Simulation summary

S penetration into Al(111) (S coverage 2.0 atoms/nm², from the most stable surface site to the most stable subsurface site up to 2.15 Å deep) was studied in BEEF-vdW + harmonic transition-state theory on rescaled rev-vdW-DF2 geometries and vibrations (remark: not checked against measurements), where its log₁₀[k(200 °C)/s⁻¹] equals -13.3, its log₁₀[k(300 °C)/s⁻¹] equals -8.7 and its log₁₀[k(400 °C)/s⁻¹] equals -5.5.
Within rev-vdW-DF2 + harmonic transition-state theory, outward diffusion of B at the Al-terminated θ-CuAl2(001) surface (1.4 B atoms/nm², from its most stable site 2.15 to 4.3 Å deep to that up to 2.15 Å deep) (remark: not checked against measurements) is found to have a log₁₀[k(200 °C)/s⁻¹] of 7.2, a log₁₀[k(300 °C)/s⁻¹] of 8.2 and a log₁₀[k(400 °C)/s⁻¹] of 8.9.